With DFT-r2SCAN, we obtain for the (101) surface of HfO2 in P42/nmc (14.6 Å film) an EA of 2.3 eV. Experiment gives HfO2 (phase not stated) an electron affinity of 2.7 eV.